DFT results

[r2SCAN] amorphous In-Ga oxide (In:Ga = 2:1), Ga atom (bonded to 4 O; 3.17 Å from the defect) at an O vacancy holding one H (charge -1; as H on metal; the missing O was bonded to 2 In and 1 Ga; nearest metals In at 1.8 Å, In at 2.2 Å, Ga at 2.9 Å, Ga at 3.2 Å and Ga at 3.2 Å) (remark: not checked against measurements; a learned potential made the glass; it may ionize in a larger cell; metals trap two of the electrons, and in HSE06 such forms are almost never as stable as charge +1; without the cell's charged background, about 0.2 eV higher per unit of positive charge; with the core hole its sign may differ): initial-state contribution to the Ga 1s binding energy shift from the average over Ga atoms in the defect-free film = 0.12 eV, initial-state Ga 1s core-level shift (CLS) from the same atom's binding energy in the pristine structure = 0.12 eV
[TASK] missing N atom near the interface of an Al2O3 film on Al0.25Ga0.75N(0001), z = 4.0 Å into the Al0.25Ga0.75N from interface 1, Al0.25Ga0.75N Ga face (0001) against Al2O3, coordinated by 2 Al and 2 Ga (remark: one site in one model; the same calculation in HSE06 missed its lab check): disproportionation energy U_eff for 2 D^q → D^(q+1) + D^(q−1), q = +2 = -0.13 eV, disproportionation energy U_eff for 2 D^q → D^(q+1) + D^(q−1), q = +1 = 2.99 eV, disproportionation energy U_eff for 2 D^q → D^(q+1) + D^(q−1), q = 0 = 0.26 eV
[r2SCAN-D4//ωB97X-D3(BJ)] the gas-phase dissociative ionization e⁻ + WO(OH)2 → W(OH)2⁺ + O + 2 e⁻ (remark: not checked against measurements): thermochemical threshold at 0 K = 14.61 eV
[a collision-limit estimate on ωB97M(2)//PBE0-D3(BJ)] gas-phase reaction Zn(OiPr)2 → Zn(OiPr) + OiPr (remark: not checked against measurements): upper-bound log10 k(p→∞) at 200 °C, with k in s⁻¹ = -20.6, upper-bound log10 k(p→∞) at 300 °C, with k in s⁻¹ = -13.5, upper-bound log10 k(p→∞) at 400 °C, with k in s⁻¹ = -8.5
[r2SCAN on r2SCAN+rVV10 geometries] β-Si3N4(0001) slab terminated by 6.0 NH2 and 6.0 NH per square nanometer of surface, C atom (in C4H10Ga; bonded to 3 H and C; one of 2 alike) of the adsorbed product of the step N-H* + GaEt3 → N-GaEt2* + C2H6, at a coverage of 0.67/nm² (remark: the product may have lower forms): C Bader charge (ground state) = 0.00 e, final-state Bader charge of C, including the core-hole charge = -1.09 e, increase in the adsorbate's Bader electron population with the core hole (an overestimate of the charge transfer) = 0.14
[HISS] diamond-cubic Ge (Fd-3m, no. 227), interstitial manganese (Mn_i), spin magnetic moments of 5 and 4 μB in charge states +2 and +1, respectively (remark: such barriers missed their lab check, and real ones can be far lower): electron capture barrier from Marcus theory (initial charge state +2) = 0.32 eV, classical barrier for hole capture at charge state +1 (configuration-coordinate diagram) = 0.89 eV, ΔEb for h⁺ capture (Marcus), initial charge state +1 = 1.06 eV
[HSE06-D3//r2SCAN+rVV10] HfCl4 adsorbed on Si(111), with one Cl on each top Si atom, coverage 0.87 per nm², intact (remark: not checked against measurements): energy of adsorption, negative when adsorption is favorable = -0.45 eV
[rev-vdW-DF2] H adsorbed on the Al/Ni-terminated (110) surface of NiAl with 3.2 preadsorbed I atoms per nm², supercell area of 0.94 nm² (remark: this method missed its lab check on clean surfaces): formation energy referenced to gas-phase H2 = -0.31 eV, E_ads − E_ads(clean surface), positive if weaker = 0.00 eV
[HSE06] wurtzite GaN, interstitial cobalt (Co_i), charge +2, spin 3/2, about C3v symmetry, nucleus: Ga with 4 N at 1.93 to 2.00 Å, 4.04 Å from the atom with the most spin, mean of 3 alike (remark: the isotropic part lacks core polarization): isotropic hyperfine parameter a(⁶⁹Ga) = 5.18 MHz, Ga-69 dipolar hyperfine constant A_dip (A∥ = A_iso + 2A_dip) = 0.95 MHz
[r2SCAN] amorphous In-Ga-Zn oxide (In:Ga:Zn = 2:1:1), In atom (bonded to 6 O; 2.56 Å from the defect) at interstitial H (charge +1; as a hydroxyl; nearest metals Ga at 2.4 Å, In at 2.5 Å, Zn at 2.6 Å, In at 2.6 Å and Zn at 3.0 Å) (remark: not checked against measurements; a learned potential made the glass; without the cell's charged background, about 0.2 eV higher per unit of positive charge; with the core hole its sign may differ): initial-state contribution to the In 1s binding energy shift from the average over In atoms in the defect-free film = 0.13 eV, initial-state In 1s core-level shift (CLS) from the same atom's binding energy in the pristine structure = 0.07 eV
[r2SCAN+rVV10//rev-vdW-DF2] adsorbed cyclo[CH(SiCl2)CHCHCHCH] on the Si-terminated IrSi(011) surface (axes b < a < c) (remark: the same calculation in rev-vdW-DF2 missed its lab check): ΔE_form (ref. HCl(g), SiH4(g), CH4(g), H2(g)) = 1.51 eV
[ωB97M-V//r2SCAN+rVV10] AlN(10-10) with Al-NH2 and N-H surface groups, one on each top Al and N atom, reaction N-AlMe2* + N2H4 → N-AlMe(NHNH2)* + CH4 (co-reactant's ligand exchange; following N-H* + AlMe3 → N-AlMe2* + CH4; the grafted Al is bonded to one N and one NH2 of the surface), 0.93 nm² supercell (remark: not checked against measurements): reactant adsorption energy (negative if bound) = -0.52 eV, reaction energy from separated reactants to separated products = -0.49 eV, reaction energy from separated reactants to separated products, best site found = -1.14 eV, product-complex energy relative to the separated reactants (products adsorbed, not yet desorbed) = -0.67 eV, desorption energy of the volatile product = 0.17 eV
[r2SCAN+rVV10] vanadium-for-hafnium substitution in an isolated 1T-phase HfS2 monolayer (remark: a lower bound, as the guest's own compounds aren't counted; not checked against measurements): neutral dopant formation energy in Hf-rich conditions with bcc V as the dopant reference = 2.95 eV, neutral dopant formation energy in S-rich conditions with bcc V as the dopant reference = -2.26 eV
[ωB97M-V//r2SCAN+rVV10] H-covered Si(001)-2×1, with one Ge atom just under the site, reaction Si3H8(g) + H* → SiH3* + Si2H6(g) (exchange with a surface group; the molecule's Si atom gives one of its own H atoms to the leaving group, and takes the surface's) at a surface Si atom, 2.36 nm² cell (remark: not checked against measurements): reactant adsorption energy (negative if bound) = -0.61 eV, reaction energy from separated reactants to separated products = -0.27 eV, product-complex energy relative to the separated reactants (products adsorbed, not yet desorbed) = -0.69 eV, desorption energy of the volatile product = 0.42 eV
[CCSD(T)//ωB97X-D3(BJ)] EI fragmentation Ta(NH2)3 + e⁻ → [NH2]⁺ + Ta(NH2)2 + 2e⁻ (gas phase) (remark: not checked against measurements): thermochemical threshold at 0 K = 15.42 eV
[rev-vdW-DF2] adlayer of acac on Ni-terminated δ-Ni2Si(100) (axes b < a < c), 1.05 nm² cell, acac: acetylacetonate (remark: not checked against measurements; a forced packing, past saturation): average formation energy per adsorbate at a coverage of 4.8 nm⁻², relative to gas-phase CH4, H2O and H2 = 5.19 eV
[r2SCAN+rVV10] amorphous Al2O3 with 7.2 OH per nm², reaction O-H* + Mo(PhEt)2 → O-Mo(PhEt)(PhEt·H)* (Mo(PhEt)2 = bis(ethylbenzene)molybdenum) at a full inhibitor layer of acetylacetone (enol) (bound by Hacac + OH* → C5H7O2* + H2O; 3.6 per nm²), less one molecule per cell,, 1.11 nm² cell (remark: not checked against measurements; one patch of a glass that a learned potential made; the slab has a lower form): energy of the adsorbed products relative to the separated reactants = 1.34 eV
[rev-vdW-DF2] SiI3 on the Si-terminated (111) surface of CoSi2 (remark: some starts fell apart, so it may be short-lived): d_min(I–Si), adsorbate I to surface Si = 3.09 angstrom, d_min(Si–Co), adsorbate Si to surface Co = 2.22 angstrom, nearest-neighbor distance from adsorbate Si to surface Si = 2.90 angstrom, d(I–Si) in the adsorbate = 2.57 angstrom
[PBEsol] Lu1 Ru1 (Pm-3m, no. 221) (remark: not checked against measurements): SF, summed over both spins = 46.7 Å⁻², average carrier speed at the Fermi level = 7.02 ×10⁵ m/s, DOS at EF = 1.05 states/(eV atom)
[rev-vdW-DF2] pseudomorphic V on Pt(100) (remark: the same calculation in r2SCAN+rVV10 missed its lab check on wetting; a layer relaxed to another structure in this method): formation energy per atom of monolayer 2 relative to the unstrained bulk metal = -0.22 eV, formation energy per atom of monolayer 3 relative to the unstrained bulk metal = -0.01 eV
[RPBE ΔSCF on r2SCAN+rVV10 geometries] O-terminated TiN(111) (1 ML of O on the sites of the next N layer, with H on one third of the O atoms), N atom (in C7H18NSi, which has no bond to the surface; bonded to H, 2 C and Si; donating an H bond to O) of reacted trimethyl(pyrrolidino)silane (turned into C7H18NSi (with H from the slab, with no bond to the surface)), at a coverage of 1.08/nm² (remark: not checked against measurements; an idealized termination; other products may be lower; the hole is probably overscreened in this small cell; a charge-transfer final state, so the main line may lie higher): core-level N 1s binding-energy shift (relative to N bonded to 2 C and Si in gaseous SiMe3(NC4H8), after adding the adsorbate-free surface's work function) = 1.80 eV
[r2SCAN+rVV10] wurtzite AlN co-doped with Ga (8.33% of cation sites) and Gd (8.33% of cation sites), stress-free, Al40Ga4Gd4N48 SQS supercell, one configuration: volume per cation = 22.04 Å^3, c/a ratio = 1.598, u_avg (wurtzite internal parameter) = 0.3823
[scalar-relativistic r2SCAN] an isolated pair of neutral Mg and Cs atoms, lowest electronic state found, relative to the separate atoms (remark: not checked against measurements): interaction energy ΔE_int at 0.2 Å = 11411.0 eV, interaction energy ΔE_int at 0.25 Å = 7045.2 eV, interaction energy ΔE_int at 0.3 Å = 4694.1 eV, interaction energy ΔE_int at 0.35 Å = 3254.4 eV, interaction energy ΔE_int at 0.4 Å = 2298.1 eV, interaction energy ΔE_int at 0.45 Å = 1666.6 eV
[PBE0-D3(BJ)//ωB97X-D3(BJ)] gas-phase dissociative electron attachment e⁻ + SiMe3(CH2tBu) → SiMe3 + CH2tBu⁻ (remark: not checked against measurements): thermochemical threshold at 0 K = 3.62 eV